1. YAu₃O₆ [P1̄], in the unit cell of ScAu₃O₆: r²SCAN calculated band gap 1.4 eV
2. C₂H₄S₂ [Pna2₁]: optB88-vdW calculated band gap 1.9 eV
3. ordered In₀.₇₅Ga₀.₂₅P₀.₂₅As₀.₇₅ [P3m1], (0001) biaxial strain, ε = +1.5%: HSE calculated band gap 0.5 eV
4. ordered InAs₀.₂₅P₀.₂₅Sb₀.₅ [I4̄], [001]–[110] shear strain: +2.25%: HSE calculated band gap 0.4 eV
5. C₄₈H₂₆N₂₀ [P1̄], pressure: 4.5 GPa: HSE06+D3(BJ) (remark: doubtful: the gap is so narrow that the bands may be crossed or inverted) calculated band gap 0.1 eV
6. CaFeIrGe₂ [I4̄m2], (100) biaxial strain, ε = -0.75%: r²SCAN calculated band gap 0.0 eV
7. ordered IrRh₂Al₁.₅Ga₁.₅ [Pmmm], +1.6% [100] uniaxial strain: HSE calculated band gap 0.0 eV
8. ordered Hf₀.₅Zr₀.₅MoO₅ [P1̄]: r²SCAN calculated band gap 2.5 eV
9. InGa7Se7S [P3m1], +1% biaxial strain in the (0001) plane: r2SCAN+D3(BJ) calculated band gap 1.1 eV
10. Cs₂TaSBr₅ [I4mm]: evGW@r2SCAN calculated band gap 4.9 eV
11. PbZrO₃ [Amm2], -1.5% [001] uniaxial strain: HSE calculated band gap 3.7 eV
12. Nb₄W₂Mo₃ [P3̄m1], (0001) biaxial strain, ε = +1%: r²SCAN calculated band gap 0.0 eV
13. HfGa₁₂ [Fm3̄m]: HSE calculated band gap 0.0 eV
14. ordered Hf₀.₅Zr₀.₂₅Ti₀.₂₅Se₂ [P2], (100) biaxial strain, ε = -0.8%: rev-vdW-DF2 calculated band gap 0.0 eV
15. V₃Ag₂ [I4/mmm], in the unit cell of Ti₃Ag₂: HISS calculated band gap 0.0 eV
16. Mg₃WPd₁₂ [P4/mmm], pressure: 12 GPa: r2SCAN+rVV10 calculated band gap 0.0 eV